Simulation summary

Task: estimate the r²SCAN+D3(BJ) result for a (100) slab of gallium antimonide in #119 (slab thickness = 10.9 Å).
Answer: density of electronic states g(E) within roughly 0.2 eV on either side of the Fermi level 0.333 states/eV per atom

Q: What does revPBE give for a (001) slab of rock salt lanthanum arsenide in #225 (slab thickness = 9.2 Å) (remark: doubtful)?
A: The density of electronic states g(E) within roughly 0.2 eV on either side of the Fermi level is 0.055 states/eV per atom.

Q: What does vdW-DF-cx give for the (001) surface of Pt2Ni3 in C2/m (12.6 Å film)?
A: The density of electronic states g(E) within roughly 0.2 eV on either side of the Fermi level is 1.611 states/eV per atom, the spin polarization ratio near the Fermi energy is -64.91 % and the maximum atom-resolved spin moment is 0.831 μB.

Task: estimate the DFT (r2SCAN) result for a (100) slab of orthorhombic Ag3Sn (slab thickness = 4.8 Å).
Answer: density of electronic states g(E) within roughly 0.2 eV on either side of the Fermi level 0.434 states/eV per atom